Calculated properties

Y4PtPS2 in P2/m by DFT-r2SCAN → states at the Fermi level 0.51 per eV per atom